Calculated properties

- BaO3 in Aea2, (010) facet, thickness t = 3.6 Å: DFT-HSE06 calculated smallest direct gap 3.773 eV
- ordered GaSe0.5S0.5, 2D form: PBEsol+D3 E_vac − E_VBM 5.79 eV
- Al2In3Te6Y in C2/m: DFT-r2SCAN E_form -0.58 eV atom⁻¹
- Ge2Sc2Se5 in Cm, (010) facet, thickness t = 8.2 Å: DFT-PBEsol γ_surf 0.36 J m⁻²
- O4Rb3Tc in I-42m: DFT-PBEsol E_form -1.60 eV atom⁻¹
- potassium hexafluoroarsenate in R-3m: HISS calculated smallest direct gap 9.360 eV
- Au4Cu2Zn3 in C2/m, (001) facet, thickness t = 5.9 Å: DFT-PBEsol E_vac − E_F 4.76 eV
- Al2MnV in F-43m, (110) facet, thickness t = 8.3 Å: DFT-r2SCAN (remark: doubtful) γ_surf 1.31 J m⁻²
- TlSe-type In0.5Ga0.5Te: DFT-PBEsol E_form -0.27 eV atom⁻¹
- Hf2Ni2Si3 in P21/m, neutral Si vacancy (6-fold site), 28-atom cell: DFT-r2SCAN mean outward relaxation of the nearest neighbours around the defect 0.005 Å, maximum atomic displacement in the host lattice 0.132 Å
- Cu2InAlO4 in Pmma, neutral In vacancy, 32-atom cell: r²SCAN+D3(BJ)-ATM total spin magnetic moment of the cell 3 μ_B, highest spin magnetic moment among all atomic sites 0.294 μ_B
- Nb5Ta6 in C2/m, (100) facet, thickness t = 17.6 Å: r²SCAN+rVV10 N(E) within ~0.2 eV of E_F 1.219 states/eV per atom
- ordered Hg0.6Zn0.4Te in I-4m2, (100) facet, thickness t = 6.7 Å: MACE-MPA-0 (machine-learned potential) γ_surf 0.14 J m⁻²
- ordered Zr0.5Ti0.5N in I41/amd, (001) facet, thickness t = 4.4 Å: DFT-HSE06 (remark: doubtful) E_vac − E_F 2.28 eV
- Mo5Nb6Pt in Immm, (001) facet, thickness t = 20.3 Å: DFT-PBEsol γ_surf 3.10 J m⁻²
- CoRuTaTi in Pmmm, W_Ta, 1/8 substitution: DFT-r2SCAN lattice parameter a 3.061 Å, lattice parameter b 4.345 Å, lattice parameter c 4.381 Å, average bond length at the dopant site (8 nearest neighbors) 2.654 Å, ΔV/V (per-atom volumes) -0.455 %
- Fe4Pd3Pt in Cmmm, neutral V_Pd (site 2 of 3), 32-atom supercell: BEEF-vdW N(E) within ~0.4 eV of E_F 0.778 states/eV per atom, spin polarisation near the Fermi level -60.57 %, total spin magnetic moment of the cell 51.36 μ_B, highest spin magnetic moment among all atomic sites 2.917 μ_B
- NaCl-type neptunium arsenide, (001) facet, thickness t = 11.4 Å: DFT-PBEsol average distance from each atom to its closest neighbor 2.823 Å, distance between the top and bottom atomic planes of the slab 8.859 Å, shortest interatomic distance 2.786 Å
- orthorhombic barium orthosilicate, Na_Ba (20-fold site), 1/8 substitution: MACE-MPA-0 (machine-learned potential) substitutional energy 3.53 eV
- MoS2Se2Ta in P3m1, P_Se (site 1 of 4), 1/12 substitution: DFT-r2SCAN (remark: doubtful: it includes the strain energy of another functional's geometry) substitutional energy 1.39 eV
- GaMoTa2 in P4/mmm, Sn_Ga, 1/8 substitution: DFT-HSE06 substitutional energy 0.86 eV
- rock-salt yttrium mononitride in Fm-3m: DFT-HSE06 hole eff. mass (directional harmonic avg.) 0.373 m_0
- Ca5Pt2 in C2/c: vdW-DF3-opt1 (remark: doubtful: it includes the strain energy of another functional's geometry) E_form -0.73 eV atom⁻¹
- BaPdGe3 in I4mm: r²SCAN+SOC calculated band gap E_g 0.00 eV